Calculated properties

Formula	Space group	System	Theory	Remark	Result
ferroelectric orthorhombic hafnium dioxide	-	Hf-site W ($\mathrm{W_{Hf}}$), q = 0, S = 1, approximate C1 symmetry	DD-PBE0 on HSE06 geometries	the electron may be partly the host's own	net unpaired spin on all hafnium atoms combined 0.07 electrons; net unpaired spin on all oxygen atoms combined 0.42 electrons; net unpaired spin on all tungsten atoms combined 1.52 electrons
ordered Hf$_{0.5}$Zr$_{0.5}$O$_{2}$	Pc, No. 7	Hf-site Zn ($\mathrm{Zn_{Hf}}$), spin-1/2 center of approximate C1 symmetry in the -1 charge state, polar o-phase, Hf and Zr ordered on alternate (001) planes	r2SCAN on HSE06 geometries	this charge is never the stable one	net unpaired spin on all hafnium atoms combined -0.01 electrons; net unpaired spin on all oxygen atoms combined 1.03 electrons; net unpaired spin on all zinc atoms combined 0.00 electrons; net unpaired spin on all zirconium atoms combined -0.02 electrons